Computed values

We ran DFT-HSE06 on L21 AlCo₂Zr(110) surface (thickness t = 10.6 Å) (remark: doubtful) and found that its work function is 3.8 eV.

We ran HSEsol on tetragonal Ga₃Ni₂Co(110) surface [P4/mmm] (thickness t = 8.0 Å) and found that its work function is 4.8 eV.